{"formula": "C12H5Cl2N5O7", "sg": "#2", "xc": "r²SCAN+rVV10 shifted to the HSE06 gap", "threshold energy for direct absorption of 1 per micrometer [eV]": 3.09, "calculated absorption edge offset above Eg [eV]": 0.04, "threshold energy for direct absorption of 10 per micrometer [eV]": 3.11, "direct-transition absorption coefficient α(589 nm) [per μm]": 0.00, "theoretical maximum power conversion efficiency of a 0.5 μm thick solar cell from direct absorption [%]": 3.5}
{"formula": "Ca2PaPuO8", "sg": "Cmmm", "xc": "r²SCAN", "electron effective mass m* [m_e]": 8.30}
{"formula": "Hf3Pd12Al", "sg": "P4/mmm", "xc": "r²SCAN", "formation enthalpy [eV per atom]": -0.8}
{"formula": "YbPb3", "sg": "#221", "xc": "r²SCAN", "unscreened free-carrier plasma energy ħω_p [eV]": 4.48, "first (lowest) plasmon energy [eV]": 12.58, "localised surface plasmon Q factor (−ε1/ε2) for 633 nm light": 1.6, "fraction of incident sunlight absorbed by an opaque specimen [%]": 20, "light transmittance τv of a 10 nm layer [%]": 20, "average interband ε₂ between 800 and 2500 nm": 90}
{"formula": "Mg4PtZn2", "sg": "#166", "xc": "r²SCAN", "lightness (L*)": 89, "CIELAB a*": -1, "CIELAB yellow-blue coordinate b*": 2, "CIELAB chroma C*": 2}
{"formula": "KCaSbI6", "sg": "#149", "xc": "r²SCAN+rVV10", "potassium electric field gradient (Vzz) [×10²¹ V/m²]": -0.15, "EFG asymmetry parameter η at the K site": 0.00, "K NQCC (absolute value) [MHz]": 0.218, "maximum potassium nuclear quadrupole resonance (NQR) frequency [MHz]": 0.109, "calcium electric field gradient (Vzz) [×10²¹ V/m²]": 0.143, "EFG asymmetry parameter η at the Ca site": 0.00}
{"formula": "Mg5In2Ga2", "sg": "#64", "xc": "r²SCAN", "interband ε2 at 0.5 eV": 162, "interband ε2 at 0.75 eV": 98, "interband ε2 at 1 eV": 56, "interband ε2 at 1.25 eV": 45, "interband ε2 at 1.5 eV": 37, "interband ε2 at 2 eV": 21}
{"formula": "YIrPtGe2", "sg": "#129", "xc": "r²SCAN", "interband ε2 at 0.5 eV": 33, "interband ε2 at 0.75 eV": 34, "interband ε2 at 1 eV": 29, "interband ε2 at 1.25 eV": 23, "interband ε2 at 1.5 eV": 20, "interband ε2 at 2 eV": 16}